Computed values

We ran r²SCAN-D4//ωB97X-D3(BJ) on the gas-phase dissociation CoH(iPr-amd) → Co(iPr-amd) + H (iPr-amd: N,N'-diisopropylacetamidinato) (remark: not checked against measurements) and found that its bond dissociation energy at 0 K is 3.03 eV.
We ran CCSD(T)//ωB97X-D3(BJ) on the gas-phase dissociation Si(CH2tBu)F3 → SiF3 + CH2tBu (remark: not checked against measurements) and found that its bond dissociation energy at 0 K is 4.25 eV.
We ran ωB97M-V//ωB97X-D3(BJ) on the gas-phase dissociation V(O)Et3 → V(O)Et2 + C2H5 (remark: not checked against measurements) and found that its bond dissociation energy at 0 K is 1.93 eV.
We ran CCSD(T)//ωB97X-D3(BJ) on the gas-phase dissociation CoCp(NH3) → CoCp + NH3 (remark: not checked against measurements; some of this molecule's thresholds have a large triples correction) and found that its bond dissociation energy at 0 K is 1.42 eV.
When the gas-phase dissociation SbCl2(NEt2) → SbCl(NEt2) + Cl is calculated with CCSD(T)//ωB97X-D3(BJ) (remark: not checked against measurements), the bond dissociation energy at 0 K is 3.50 eV.
When the gas-phase dissociation Co(acac)(CO) → Co(CO) + acac (acac: acetylacetonato) is calculated with B2GP-PLYP-D3(BJ)//ωB97X-D3(BJ) (remark: not checked against measurements), the bond dissociation energy at 0 K is 4.94 eV.
We ran ωB97M-V//ωB97X-D3(BJ) on the gas-phase dissociation Co(CO)2(NO)(PMe3) → Co(CO)2(PMe3) + NO (remark: not checked against measurements; spin-contaminated) and found that its bond dissociation energy at 0 K is 1.81 eV.
We ran PBE0-D3(BJ)//ωB97X-D3(BJ) on the gas-phase dissociation Hf(vinyl)(NMe2)3 → Hf(vinyl)(NMe2)2 + NMe2 (remark: not checked against measurements) and found that its bond dissociation energy at 0 K is 4.01 eV.
We ran r²SCAN-D4//ωB97X-D3(BJ) on the gas-phase dissociation Sb(NEtMe)2(OH) → Sb(NEtMe)(OH) + NEtMe (remark: not checked against measurements) and found that its bond dissociation energy at 0 K is 2.17 eV.
When the gas-phase dissociation Ti(NHMe)(NMe2)3 → Ti(NHMe)(NMe2)2 + NMe2 is calculated with B2GP-PLYP-D3(BJ)//ωB97X-D3(BJ) (remark: not checked against measurements), the bond dissociation energy at 0 K is 3.59 eV.
We ran ωB97M-V//ωB97X-D3(BJ) on the gas-phase dissociation Pd(OH)(dmap) → Pd(OH) + dmap (dmap: 1-dimethylamino-2-propoxo) (remark: not checked against measurements) and found that its bond dissociation energy at 0 K is 2.97 eV.
We ran B2GP-PLYP-D3(BJ)//ωB97X-D3(BJ) on the gas-phase dissociation YCl2(NMe2) → YCl2 + NMe2 (remark: not checked against measurements) and found that its bond dissociation energy at 0 K is 3.79 eV.
We ran B2GP-PLYP-D3(BJ)//ωB97X-D3(BJ) on the gas-phase dissociation NbCl5(PMe3) → NbCl5 + PMe3 (remark: not checked against measurements) and found that its bond dissociation energy at 0 K is 1.49 eV.
When the gas-phase dissociation ZnCl2(NHMe2) → ZnCl2 + HNMe2 is calculated with CCSD(T)//ωB97X-D3(BJ) (remark: not checked against measurements), the bond dissociation energy at 0 K is 1.17 eV.
We ran PBE0-D3(BJ)//ωB97X-D3(BJ) on the gas-phase dissociation Te(OiPr)2 → Te(OiPr) + OiPr (remark: not checked against measurements) and found that its bond dissociation energy at 0 K is 2.32 eV.
We ran CCSD(T)//ωB97X-D3(BJ) on the gas-phase dissociation PdCp(allyl) → Pd(allyl) + Cp (remark: not checked against measurements) and found that its bond dissociation energy at 0 K is 3.53 eV.